{"compound": "Ni₄TiPbO₈", "space_group": "F4̄3m", "system": "on the lattice of Ni4TiGeO8", "method": "LDA", "remark": "doubtful", "N(E) within ~0.4 eV of E_F [states/eV per atom]": 0.393, "electron spin polarization in an energy window around E_F [%]": 18.24}
{"compound": "V₁₂AlSn₃", "space_group": "Pmmm", "method": "r²SCAN", "remark": "doubtful", "N(E) within ~0.4 eV of E_F [states/eV per atom]": 1.153}
{"compound": "FePt", "space_group": "R3̄m", "system": "spins ferromagnetic", "method": "r²SCAN", "N(E) within ~0.4 eV of E_F [states/eV per atom]": 0.741, "electron spin polarization in an energy window around E_F [%]": -58.32, "largest local spin magnetic moment μ_spin [Bohr magnetons]": 3.099, "experiment": "FePt (chemically ordered): ordered moment 2.8 μB (for Fe, neutron diffraction)"}
{"compound": "Ag3CuNi2Sn2", "space_group": "Pm", "system": "+2% biaxial strain in the (001) plane, other dimensions held", "method": "LDA", "N(E) within ~0.4 eV of E_F [states/eV per atom]": 0.451}
{"compound": "hP12-WB₂", "space_group": "P6₃/mmc", "method": "LDA (VWN)", "N(E) within ~0.4 eV of E_F [states/eV per atom]": 0.270}
{"compound": "MoSiC₂", "space_group": "P3m1", "system": "+3% biaxial strain in the (11-20) plane", "method": "PBEsol", "N(E) within ~0.4 eV of E_F [states/eV per atom]": 0.464, "E(ε) − E(0) [meV atom⁻¹]": 25.61, "average in-plane stress (σ_xx + σ_yy)/2 (tensile > 0) [GPa]": 12.32}
{"compound": "RbC8", "space_group": "Fddd", "method": "revPBE", "remark": "doubtful", "N(E) within ~0.4 eV of E_F [states/eV per atom]": 0.181}
{"compound": "TiSn₃Se₈", "space_group": "Cmmm", "system": "at 1 GPa", "method": "r²SCAN", "remark": "doubtful: the cells may differ in a second way, such as a distortion that only some of them made, so their differences needn't come from the stated change", "N(E) within ~0.4 eV of E_F [states/eV per atom]": 0.386}
{"compound": "TaSi₅C₆", "space_group": "P3m1", "system": "-2.4% biaxial strain in the (11-20) plane, other dimensions held", "method": "r²SCAN", "N(E) within ~0.4 eV of E_F [states/eV per atom]": 0.152, "average in-plane stress (σ_xx + σ_yy)/2 (tensile > 0) [GPa]": -15.04}
{"compound": "MoSnSe4", "space_group": "Imma", "method": "MS2", "N(E) within ~0.4 eV of E_F [states/eV per atom]": 0.514}
{"compound": "Li₆SiWS₈", "space_group": "P4̄2m", "method": "PBEsol", "N(E) within ~0.4 eV of E_F [states/eV per atom]": 0.459}
{"compound": "CoNiCuAl₃", "space_group": "Pm", "system": "-2.25% biaxial strain in the (010) plane, other dimensions held", "method": "PBE", "N(E) within ~0.4 eV of E_F [states/eV per atom]": 0.374, "electron spin polarization in an energy window around E_F [%]": -6.24, "largest local spin magnetic moment μ_spin [Bohr magnetons]": 0.563}
{"compound": "Hf3C2N", "space_group": "C2/m", "system": "+1.5% biaxial strain in the (010) plane", "method": "PBEsol", "N(E) within ~0.4 eV of E_F [states/eV per atom]": 0.197, "E(ε) − E(0) [meV atom⁻¹]": 9.680, "average in-plane stress (σ_xx + σ_yy)/2 (tensile > 0) [GPa]": 8.531}
{"compound": "Ir₂NbMoO₈", "space_group": "Pm", "method": "PBE", "remark": "doubtful", "N(E) within ~0.4 eV of E_F [states/eV per atom]": 0.436, "largest local spin magnetic moment μ_spin [Bohr magnetons]": 1.410}
{"compound": "Mn₂AsCl", "space_group": "P4mm", "system": "+4.5% shear strain between [110] and [001]", "method": "rev-vdW-DF2", "N(E) within ~0.4 eV of E_F [states/eV per atom]": 0.371, "largest local spin magnetic moment μ_spin [Bohr magnetons]": 3.451, "E(ε) − E(0) [meV atom⁻¹]": 1.814, "shear stress [GPa]": 0.647}
{"compound": "TiMoTe₄", "space_group": "P2₁/m", "system": "-1.5% biaxial strain in the (001) plane", "method": "PBE+D3(BJ)", "N(E) within ~0.4 eV of E_F [states/eV per atom]": 0.458, "E(ε) − E(0) [meV atom⁻¹]": 4.679, "average in-plane stress (σ_xx + σ_yy)/2 (tensile > 0) [GPa]": -1.731}
{"compound": "VMn₃O₈", "space_group": "Pmmm", "system": "+0.5% biaxial strain in the (010) plane", "method": "PBE", "N(E) within ~0.4 eV of E_F [states/eV per atom]": 0.255, "electron spin polarization in an energy window around E_F [%]": 27.94, "largest local spin magnetic moment μ_spin [Bohr magnetons]": 2.424, "E(ε) − E(0) [meV atom⁻¹]": 0.743, "average in-plane stress (σ_xx + σ_yy)/2 (tensile > 0) [GPa]": 2.579}
{"compound": "Sn₂SSe₃", "space_group": "P3̄m1", "method": "r2SCAN+D3(BJ)", "N(E) within ~0.4 eV of E_F [states/eV per atom]": 0.294}
{"compound": "MnCoNi₂", "space_group": "Pmmm", "method": "AM05", "N(E) within ~0.4 eV of E_F [states/eV per atom]": 1.330, "largest local spin magnetic moment μ_spin [Bohr magnetons]": 2.589}
{"compound": "NbW₃S₈", "space_group": "Pmm2", "method": "PBE", "N(E) within ~0.4 eV of E_F [states/eV per atom]": 0.227}
{"compound": "L10 CoNi", "space_group": "P4/mmm", "method": "LDA", "N(E) within ~0.4 eV of E_F [states/eV per atom]": 1.253, "electron spin polarization in an energy window around E_F [%]": -62.94, "largest local spin magnetic moment μ_spin [Bohr magnetons]": 1.626, "experiment": "CoNi (Fm-3m): ordered moment 1.8 μB (for Co, neutron diffraction)"}
{"compound": "Hf₅NbC₃N₃", "space_group": "P3m1", "system": "+0.5% biaxial strain in the (0001) plane", "method": "PBE", "N(E) within ~0.4 eV of E_F [states/eV per atom]": 0.258, "E(ε) − E(0) [meV atom⁻¹]": 0.884, "average in-plane stress (σ_xx + σ_yy)/2 (tensile > 0) [GPa]": 2.580}
{"compound": "TaNbSi₄", "space_group": "P2", "method": "r²SCAN", "N(E) within ~0.4 eV of E_F [states/eV per atom]": 0.280}
{"compound": "MgTi₂O₄", "space_group": "Fd3̄m", "system": "at 2.5 GPa", "method": "revPBE", "N(E) within ~0.4 eV of E_F [states/eV per atom]": 0.575}
{"compound": "TaVSe₅", "space_group": "Cmmm", "method": "LAK", "N(E) within ~0.4 eV of E_F [states/eV per atom]": 0.625}
{"compound": "Ga₆SbBi₅", "space_group": "Cm", "system": "-3% uniaxial strain along [010]", "method": "PBEsol", "remark": "doubtful", "N(E) within ~0.4 eV of E_F [states/eV per atom]": 0.096, "E(ε) − E(0) [meV atom⁻¹]": 5.647}
{"compound": "Ti3W3Al2C4", "space_group": "P3m1", "method": "LDA (VWN)", "N(E) within ~0.4 eV of E_F [states/eV per atom]": 0.463}
{"compound": "Ge₇C", "space_group": "C2/m", "system": "+2.25% biaxial strain in the (001) plane, other dimensions held", "method": "optB88-vdW", "N(E) within ~0.4 eV of E_F [states/eV per atom]": 0.133}
{"compound": "HfTa3O8", "space_group": "Pmmm", "system": "-3% uniaxial strain along [010]", "method": "PBEsol", "N(E) within ~0.4 eV of E_F [states/eV per atom]": 0.425, "E(ε) − E(0) [meV atom⁻¹]": 13.17, "uniaxial normal stress (compression negative) [GPa]": -11.72}
{"compound": "W₃TaGe₂Si₆", "space_group": "C2/m", "method": "PBEsol", "N(E) within ~0.4 eV of E_F [states/eV per atom]": 0.235}
{"compound": "PtCu₃Al₈", "space_group": "C222", "system": "-3% biaxial strain in the (100) plane", "method": "RPBE", "N(E) within ~0.4 eV of E_F [states/eV per atom]": 0.389}
{"compound": "Ge2Si5C5", "space_group": "Cm", "system": "+1.12% shear strain between [010] and [100]", "method": "GFN1-xTB (tight binding)", "N(E) within ~0.4 eV of E_F [states/eV per atom]": 0.168}